Simulation summary

Task: estimate the r2SCAN result for Ti₅In₂Sb in I4/mmm.
Answer: net magnetic moment 0.0 μB/atom

Q: What does r2SCAN give for Ti₁₅ReSi₁₆ in Cm?
A: The net magnetic moment is 0.0 μB/atom.

Q: What does r2SCAN+rVV10 give for Dy₃TeSe₂ in Immm (remark: 4f moments left out)?
A: The net magnetic moment is 0.0 μB/atom.

Q: What does r2SCAN give for Ag₃PSe₄ in Pmn2₁?
A: The net magnetic moment is 0.0 μB/atom.

Q: What does r2SCAN+rVV10 give for Pd₃S₂ in R32?
A: The net magnetic moment is 0.0 μB/atom.

Task: estimate the r2SCAN result for TiTaNi₆ in P6̄m2.
Answer: net magnetic moment 0.0 μB/atom

Task: estimate the r2SCAN result for RuZn₄ in I4/m (remark: the magnetic order is undecided).
Answer: net magnetic moment 0.0 μB/atom

Q: What does r2SCANh give for wurtzite zinc selenide?
A: The net magnetic moment is 0.0 μB/atom.

Q: What does r2SCAN give for Sc3InO in Pm-3m?
A: The net magnetic moment is 0.0 μB/atom.

Task: estimate the r2SCAN result for PaFeAl in P-62m.
Answer: net magnetic moment 0.1 μB/atom

Task: estimate the r2SCAN result for CrIrO4 in Cmmm (remark: the magnetic order is undecided).
Answer: net magnetic moment 0.2 μB/atom

Q: What does r2SCANh give for PbMg₇Zn₂₄O₃₂ in P1?
A: The net magnetic moment is 0.0 μB/atom.